alpha-GeSe (Pnma), Zr on Ge's site
functional: DFT-HSE06
distance from the Zr atom to its nearest neighbour, Se (charge +2): 2.75 Å
displacement of the Zr atom from the lattice site (charge +2): 0.75 Å
distance from the Zr atom to its nearest neighbour, Se (charge +1): 2.70 Å
displacement of the Zr atom from the lattice site (charge +1): 0.51 Å
distance from the Zr atom to its nearest neighbour, Se (charge 0): 2.70 Å
displacement of the Zr atom from the lattice site (charge 0): 0.54 Å